First-principles data

With ωB97X-D3(BJ), we obtain for the activated complex in the gas-phase protolytic reaction between TiI4 and N2H4 that yields Ti(NH2NH)I3 and HI (2-step reaction in the singlet state, step 1) a modulus of the imaginary frequency ω‡ of 18 cm^-1, an internuclear distance R(I–H) of the additional bond between the two reactant fragments of 2.34 Å, a bond order (Mayer) of the additional I···H bonding interaction between the reactants of 0.27 and a Hirshfeld fragment charge (first reactant) of -0.38 e. Calculations on the transition state of the gas-phase ligand exchange Ir(hfac)(CO)2 + AlH3 → IrH(CO)2 + AlH2(hfac) (singlet path, step 1 of 2; hfac: hexafluoroacetylacetonate) with ωB97X-D3(BJ) yield a modulus of the imaginary frequency ω‡ of 121 cm^-1, an internuclear distance R(Ir–Al) of the additional bond between the two reactant fragments of 2.93 Å, a bond order (Mayer) of the additional Ir···Al bonding interaction between the reactants of 0.22 and a Hirshfeld fragment charge (first reactant) of 0.21 e.